Computed values

Formula & System & Method & Remark & Integral adsorption energy per NH3, starting from the uncovered film (negative for exothermic uptake) [eV] \\
\hline
isolated slab with 6 metal-atom layers built from bulk P42/nmc HfO2 in the (001) orientation & indexed with a = 3.6 Å, b = 3.6 Å, c = 5.2 Å, coverage of 1 NH3 per 25 Å² on each surface & one-shot HSE06 on r2SCAN+rVV10 orbitals and geometries & not checked against measurements; the film left that phase as it relaxed, and what it became depends on the search; the bare film is only metastable & -1.582 \\